Simulation summary

compound & space group & functional & mean distance between the iron site and the 6 closest atoms [Å] \\
\hline
Fe2Cu2TeO6 & C2/m, #12 & DFT-r2SCAN & 2.103 \\